WZrGeSi3 (Amm2, #38)
functional: DFT (PBEsol)
theoretical VBM–CBM gap: 0.00 eV

AgGdOSe (I41md, #109)
functional: SevenNet-0 (machine-learned potential)
V/N: 19.7 Å^3/atom

ZnO (zinc monoxide)
functional: WC
theoretical VBM–CBM gap: 0.64 eV
experimental value: band gap = 3.3 eV (hexagonal)

LiAlO2 (lithium metaaluminate) (Cmmm, #65)
functional: DFT (PBE)
D_calc: 2.555 g/cm3
average nearest-neighbor distance: 1.823 Å
a-axis length: 7.468 Å
lattice parameter b: 7.610 Å
lattice parameter c: 3.016 Å
avg. NN distance at the Al site (4 neighbors): 1.797 Å
experimental value: LiAlO2 (γ, P41212): density = 2.55 g/cm³

HfZrO4 (hafnium zirconate) (P21/m, #11)
functional: DFT (PBEsol)
remark: without LO-TO splitting
maximum zone-center phonon frequency (no LO-TO splitting): 948 1/cm

NbW2Si6 (Fmmm), +1% uniaxial strain along [001]
functional: DFT (PBEsol)
maximum first-shell W–neighbour separation r_max: 2.660 Å
mean transverse strain ε_trans: -0.122 %

YScO3 (P63/mmc)
functional: DFT (PBE)
E_f: -3.56 eV/atom

Ni4GeSi3 (R3)
functional: DFT (PBE)
density of states within about 0.2 eV of the Fermi energy: 0.360 states/eV per atom

In2SeS (R3m, #160)
functional: PBE+D3
CBM effective mass: 0.10 m_0

Co6Er2Sr4O13 (Fmmm, #69)
functional: PBE+U
E_f: -2.35 eV/atom

Zn2SSe (P3m1, #156)
functional: PBEsol+D3(BJ)
E_f: -0.72 eV/atom

NiCoFe4 (Pm, #6)
functional: DFT (LDA)
density of states within about 0.2 eV of the Fermi energy: 1.013 states/eV per atom
spin polarisation near the Fermi level: -30.16 %
largest single-site spin moment (m_max): 2.511 μ_B